| formula | symmetry | case | theory | result |
|---|---|---|---|---|
| diamond cubic silicon | Fd-3m | substitutional N dopant, charge state 0, C_3v symmetry | RPBE at r²SCAN's lattice | mean distance from N to 3 Si neighbours (for the defect's N, 64-site cell, one k-point) 1.874 Å |
| 4H-silicon carbide | - | pair made of a vacant Si site and a N substitutional on C, 4H polytype, charge state -3, point group Cs | PBEsol at r²SCAN's lattice | mean distance from N to 3 Si neighbours (for the defect's N) 1.767 Å |